According to optB88-vdW, trigonal V2Pt2Se5Te3 [P3m1] (using the Ta2Pt2Se5Te3 cell parameters) has a spin polarisation near the Fermi level of 65.08 % and a largest spin moment on one atom of 1.555 μB.